Calculated properties

detailed balance with unit sticking on r²SCAN+rVV10//rev-vdW-DF2 run on SiBr2I2 adsorbed on Si-terminated ZrSi2(021) (axes c < a < b) (remark: the same calculation in rev-vdW-DF2 missed its lab check on binding energies; some starts fell apart, so it may be short-lived) finished: lg(k_des/s⁻¹) at T = 200 °C = 9.9, lg(k_des/s⁻¹) at T = 300 °C = 11.1, lg(k_des/s⁻¹) at T = 400 °C = 11.9
transition-state theory on r²SCAN+rVV10 with PBEsol's prefactor run on lone W adatom on the Mn-alloyed Mo(110) surface, with Mn in 25% of top-layer sites (remark: not checked against measurements; the added element's arrangement is assumed; the prefactor is assumed, and may be tenfold off) finished: atomic exchange rate per path, adatom with surface atom, at 25 °C = 7.1e-25 s⁻¹, atomic exchange rate per path, adatom with surface atom, at 100 °C = 1.5e-17 s⁻¹, atomic exchange rate per path, adatom with surface atom, at 250 °C = 3.4e-09 s⁻¹, atomic exchange rate per path, adatom with surface atom, at 400 °C = 0.00015 s⁻¹